Simulation summary

alpha-Al2O3 (R-3c), Ge on Al's site next to N on O's site, charge -1, spin 1/2, about C1 symmetry, nucleus: O with 3 Al at 1.79 to 1.91 Å, 2.39 Å from the atom with the most spin by PBEsol on HSE06 geometries (remark: this charge is never the stable one) -> Fermi contact hyperfine coupling a_iso of ¹⁷O -72.8 MHz, axial component of the ¹⁷O hyperfine tensor, (A∥ − A_iso)/2 -13.7 MHz, CQ(¹⁷O) 2.37 MHz, local spin population from Voronoi analysis 0.096 electrons
Mg substituting for Ti in amorphous Ti38B25N37, site-averaged by PBEsol on r2SCAN geometries (remark: not checked against measurements; a learned potential made the glass; some hops don't start from their lowest state; sites were chosen for an easy hop of the host's atom) -> binding energy to a neighboring Ti vacancy (positive = attractive) 0.19 eV, migration barrier into a neighboring Ti vacancy 0.31 eV, excess activation energy of vacancy-mediated hopping over Ti's own (hop barrier difference less vacancy binding) -1.37 eV
S grain boundary diffusion along the Σ9 (114)[1-10] symmetric tilt boundary in fcc Ir by DFT-r2SCAN (remark: this method missed its lab check) -> excess energy of S on a substitutional site over the most favorable S configuration there 0.06 eV, E(S_Ir + V_Ir pair) − E(most stable S state there) 0.20 eV, energy difference between the S interstitial or interstitialcy and the most stable state of S there 0.00 eV
InMe3 adsorbed on Si(111), with one OH on each top Si atom, coverage 0.87 per nm², reacted: split into InC2H7O (with OH from the surface, unbound) and CH3 (on Si), 1 In-C bond opened by r2SCAN+rVV10 (remark: not checked against measurements; an idealized termination; other products may be lower) -> E_ads for reactive adsorption from the gas phase (negative if exothermic) -1.14 eV
amorphous indium gallium oxide with an atomic In:Ga ratio of 3:1, In atom (bonded to 6 O; 3.49 Å from the defect) at interstitial H (charge +1; as a hydroxyl; nearest metals In at 2.5 Å, In at 2.7 Å, In at 2.9 Å, In at 3.2 Å and In at 3.3 Å) by DFT-r2SCAN (remark: such values missed their lab check, which had only other elements; a learned potential made the glass) -> indium-115 quadrupolar coupling C_Q 188 MHz, electric-field-gradient (EFG) asymmetry η 0.78
amorphous InGaZnO4 (cooled at 270 K/ps), In atom (bonded to 5 O; 2.40 Å from the defect) at interstitial H (charge -1; as a hydroxyl; nearest metals In at 2.4 Å, In at 2.6 Å, Zn at 2.6 Å, Zn at 2.8 Å and Ga at 2.9 Å) by DFT-r2SCAN (remark: such values missed their lab check, which had only other elements; a learned potential made the glass; it may ionize in a larger cell; metals trap two of the electrons, and in HSE06 such forms are almost never as stable as charge +1; includes a lasting rearrangement of the glass) -> indium-115 quadrupolar coupling C_Q -189 MHz, electric-field-gradient (EFG) asymmetry η 0.65
α-cristobalite SiO2(101) with 4.9 single silanols per nm², band of the O-H stretch of OH bonded to B (one mode per cell) at the reacting site before the step B-O-H* + HfCl4 → B-O-HfCl3* + HCl (earlier: BCl3 binds at O-H and loses Cl as HCl, then H2O replaces the grafted group's Cl with OH, releasing HCl (twice)), 1.6 nm² cell by DFT-PBEsol -> d_avg of the bonds involved in the stretching mode 0.973 angstrom
amorphous gallium zinc oxide with an atomic Ga:Zn ratio of 5:1, O atom (bonded to 2 Ga and 1 Zn; 3.76 Å from the defect) at an O vacancy (charge 0; the missing O was bonded to 3 Ga; nearest metals Ga at 1.5 Å, Ga at 1.6 Å, Ga at 2.8 Å, Ga at 3.1 Å and Ga at 3.7 Å) by DFT-r2SCAN (remark: not checked against measurements; a learned potential made the glass; with the core hole its sign may differ) -> O 1s BE shift (initial state only) vs. mean O BE of the defect-free film -0.20 eV, O 1s BE shift (initial state only, same atom, defective minus pristine) -0.10 eV
beta-SiC, indium incorporated on the carbon sublattice, q = +1, S = 2/2, without phonon–carrier scattering, n_def = 1×10²⁰ cm⁻³ by PBEsol (partly with r2SCAN force constants) + T-matrix and Boltzmann transport (remark: the same calculation in r2SCAN missed its lab check on dopants that give free carriers; the defect's scattering is probably a little low; leaves out scattering by the defect's spin or reorientation; may not be converged in the phonon mesh; rough, as its electronic state depends on the k-points) -> LTC at 300 K with the defect modelled solely by changes in interatomic force constants 171 W/m-K
GaSb (F-43m), in shear on (111) along [-1-12], other stresses relaxed by DFT-r2SCAN -> strain energy at 1.4% shear strain 0.5 meV/atom, strain energy at 3.5% shear strain 3.3 meV/atom, strain energy at 7% shear strain 13.4 meV/atom, strain energy at 10.5% shear strain 30.8 meV/atom, strain energy at 14% shear strain 55.4 meV/atom, strain energy at 17.5% shear strain 86.5 meV/atom
amorphous gallium zinc oxide with an atomic Ga:Zn ratio of 1:1, O atom (bonded to 1 Ga and 3 Zn; 3.40 Å from the defect) at an O vacancy (charge 0; the missing O was bonded to 4 Zn; nearest metals Zn at 1.8 Å, Zn at 1.8 Å, Zn at 1.9 Å, Zn at 3.0 Å and Ga at 3.3 Å) by DFT-r2SCAN (remark: not checked against measurements; a learned potential made the glass; with the core hole its sign may differ) -> O 1s BE shift (initial state only) vs. mean O BE of the defect-free film 0.04 eV, O 1s BE shift (initial state only, same atom, defective minus pristine) 0.36 eV
amorphous phase of In-Ga-Zn-O with 3:2:1 cation stoichiometry, O atom (bonded to 2 In and 1 Ga; to 3 In and 1 Ga without the defect; 3.31 Å from the defect) at an O vacancy with one H 2.8 Å away (charge -1; as H on metal; the missing O was bonded to 4 In; the metals nearest to the vacant site are In at 1.7 Å, In at 2.0 Å, In at 2.2 Å, In at 2.4 Å and Ga at 3.4 Å) by LAK on r2SCAN geometries (remark: such values missed their lab check; a learned potential made the glass; it may ionize in a larger cell; metals trap two of the electrons, and in HSE06 such forms are almost never as stable as charge +1; the sign means little, as η is near 1) -> ¹⁷O quadrupolar coupling constant C_Q -2.61 MHz
fluorine-terminated m-HfO2(001) with a bridging F density of 7.6 nm⁻², F atom (in ClF2; bonded to Cl; F-Cl 1.65 Å) of reacted ClF3 (split into ClF2 (on O) and F (on Hf)), surface coverage 0.95 nm⁻² by r2SCAN ΔSCF on r2SCAN+rVV10 geometries (remark: not checked against measurements; one of several forms of this termination; the surface is metastable, as it has a lower form; other products may be lower) -> initial-state F 1s core-level shift vs. F bonded to Cl in gas-phase ClF3, averaged over 3 such atoms 1.16 eV
wurtzite GaN (P63mc), Pt on Ga's site, charge +2, spin 1/2, about Cs symmetry, nucleus: N with 1 Pt at 1.96 Å and 3 Ga at 2.01 to 2.03 Å, 1.96 Å from the atom with the most spin by DFT-HSE06 -> l = 1 component of the spin population in the atom's PAW sphere 0.038 electrons
CoSi2 (Fm-3m, No. 225), hydrogen interstitial defect, most stable position, H coordination: 1 Co by DFT-r2SCAN -> d_min(H-Co) 1.46 angstrom, H offset from the nearest ideal Co position 1.57 angstrom
asymmetric 69° (-7 -1 -4)/(-1 -2 3) boundary in a θ-CuAl2 bicrystal by DFT-r2SCAN (remark: a lower structure may exist) -> excess volume per unit area 0.01 angstrom
gas-phase dissociative electron attachment e⁻ + FeCpMe(CO)2 → FeCpMe(CO)⁻ + CO by B2GP-PLYP-D3(BJ)//ωB97X-D3(BJ) (remark: not checked against measurements; the double hybrid and the other functionals disagree; spin-contaminated) -> 0 K thermochemical threshold energy 1.55 eV
diamond-cubic Ge (Fd-3m, No. 227), technetium on a lattice site, spin-polarized, total moment 1 μB at charge state 0 and 0 μB at charge state -1 by HISS (remark: this method missed its lab check) -> (0/-) acceptor level above the valence band 0.33 eV, (0/-) acceptor level below the conduction band 0.74 eV
surface reaction MoO2Cl2_ads → MoOCl2_ads + O_ads on Mo(321) with 5.4 × 10¹⁴ cm⁻² of preadsorbed Al, periodic surface cell of 1.11 square nanometres by harmonic transition-state theory on RPBE//rev-vdW-DF2 (remark: may be too fast, as any rise to the separated fragments isn't counted) -> log10 of the reaction probability per gas-surface collision at 300 °C 0.0
RuSi (Pm-3m, No. 221), interstitial cobalt (Co(i)) diffusion by DFT-r2SCAN -> net Bader charge of the Co atom in the transition state -0.95 e, transition-state cobalt magnetic moment 0 Bohr magnetons, relaxation volume at the saddle point 20.0 Å³, shortest Co–Si separation in the transition-state geometry 1.97 angstrom, shortest Co–Ru separation in the transition-state geometry 2.14 angstrom
bare Pd(111) surface, C atom (bonded to O and Mo, and to Pd of the surface; one of 2 alike) of intact adsorbed Mo(CO)6, surface coverage 0.95 nm⁻² by RPBE ΔSCF on r2SCAN+rVV10 geometries (remark: its lab check passed, but had no case like this; at best metastable, as a reacted form is lower) -> C 1s BE (vs. EF, one-point calibration to experiment) 285.60 eV
IrO2 (P42/mnm), dissolved Ga, rich limits set by the pure elements or spontaneous vacancies, ignoring other compounds by DFT-r2SCAN (remark: this method missed its lab check) -> Q (V_Ir mechanism, equilibrium, Ir-rich, from the most stable site) 8.70 eV, equilibrium activation energy for diffusion by the Ir vacancy mechanism, relative to its most stable site (O-rich limit) 5.84 eV
bare Co(0001), surface Co atom (bonded to 9 Co, and to Cl and Zr of the adsorbate; 0.1 Å above the adsorbate-free surface's top heavy atom; one of 2 alike) beside intact adsorbed ZrCl4, coverage 1.19 per nm² by r2SCAN+rVV10 -> length of the shortest cobalt–cobalt bond 2.46 angstrom, length of the longest cobalt–cobalt bond 2.52 angstrom, d(Co–Cl_ads) 2.49 angstrom, d(Co–Zr_ads) 3.14 angstrom
LaCl3(10-10), ligand transfer Cl* + HI → I* + HCl, which hands I to a top La atom (originally bonded to 8 Cl), 1.96 nm² cell by RPBE//r2SCAN+rVV10 (remark: r2SCAN+rVV10 missed its lab check on barriers; a lower path may exist; the saddle covers only part of the step; the saddle may be that of another motion) -> activation energy Ea, referenced to the adsorbed state 0.54 eV, transition-state energy vs. reactants at infinite separation 0.59 eV, backward barrier from the adsorbed product state 0.20 eV, effective barrier including desorption, defined as the largest rise from any state to a later state 0.59 eV
gas-phase reaction BCl2NH2 + NH3 → BCl(NH2)2 + HCl by ωB97X-D3(BJ) -> internuclear separation of the reacting B–Cl bond in the first reactant 1.76 angstrom, Mayer bond order of the reacting B-Cl bond in the first reactant 1.24, net charge on the B atom in reactant 1 by Hirshfeld partitioning 0.17 e, length of the reacting H–N bond in the second reactant 1.01 angstrom, Mayer's bond order for the reacting hydrogen-nitrogen bond in the second-listed reactant 1.00
NbAs (I4_1md, No. 109), freestanding 0.69-nm-thick (100)-oriented thin film, 4 atomic planes, ordered array of 2.4 N adatoms per nm² on the upper surface by DFT-r2SCAN (remark: this method missed its lab check on elements' work functions; magnetic here, unlike the bulk, perhaps spuriously) -> electron work function W, mean of the top and bottom sides 4.80 eV
aqueous cleavage of the Si-O bond of Si(CH2CH2CF3)(OH)2-OSiH3 (a cluster model of a low-k film or a silane's monolayer) by acid hydrolysis with H3O⁺, plus 3 explicit H2O, etchant conc. 1 M, proceeding associatively by PBE0-D3(BJ)/SMD//B3LYP-D4 (remark: this method missed its lab check; the change with temperature is unreliable; probably too high, as the hydronium must stay beside the bond) -> log10 of the reaction rate per bond in 1/s from the Eyring equation at 80 °C with 1 M etchant -3.2, log10 of the reaction rate per bond in 1/s from the Eyring equation at 160 °C with 1 M etchant -2.4
bare Ru(0001) surface, C atom (bonded to 2 H, N and C; one of 6 alike) of intact adsorbed Ta(NtBu)(NEt2)3, surface coverage 0.63 nm⁻² by r2SCAN on r2SCAN+rVV10 geometries -> Q_Bader of C (ground state) 0.36 e, net Bader charge of the core-ionized carbon atom, core-hole charge included -0.76 e, core-hole-induced increase in the adsorbate's Bader electron count (overestimates CT) 0.61, range of initial-state C 1s core-level shifts among like atoms (max − min) 0.55 eV
amorphous indium zinc oxide with an atomic In:Zn ratio of 1:5, O atom (bonded to 4 Zn; 3.44 Å from the defect) at an O vacancy (charge +2; the missing O was bonded to 1 In and 3 Zn; nearest metals Zn at 2.0 Å, Zn at 2.2 Å, Zn at 2.5 Å, In at 2.6 Å and In at 3.3 Å) by LAK on r2SCAN geometries (remark: such values missed their lab check; a learned potential made the glass) -> ¹⁷O quadrupolar coupling constant C_Q -1.40 MHz
MoN (Pnma), interstitial Sn by DFT-r2SCAN (remark: not checked against measurements; the perfect host can distort, which makes this less sure; it pushes an atom of Mo off its site) -> Sn defect formation energy (reference: elemental bulk Sn) 11.47 eV
monolayer GaSe-type InS on a polar monolayer of α-In2Se3-type In2S3, 1×1 on 1×1 cells, the polar layer strained to fit, as the polar layer's dipole switches from away from GaSe-type InS to toward it by rev-vdW-DF2 (remark: not checked against measurements) -> total-energy change per area, ΔE_tot/A 0.77 meV/Å², change in the electric potential rise from the lower to the upper vacuum region 2.743 V, change in the mean electrostatic potential at GaSe-type InS's atoms relative to the polar layer's 1.324 V
Ti (P6_3/mmc, No. 194), freestanding NW (wire axis ∥ [0001], D = 0.58 nm), 7 atoms in one repeat length by PBEsol on rescaled r2SCAN geometries (remark: this method missed its lab check on elements' work functions; partly reconstructed from the ideal cut) -> work function 3.35 eV